First-principles data

compound; system; theory; remark; electron affinity [eV]
BiSbSe3; isolated sheet; DFT-LDA; doubtful; 5.26
InSe; isolated sheet; HSE06@PBE; -; 4.34
ordered W0.5Mo0.5STe; isolated sheet; r2SCAN meta-GGA; -; 3.88
GaSbTe3; isolated sheet; DFT (PBE); -; 4.65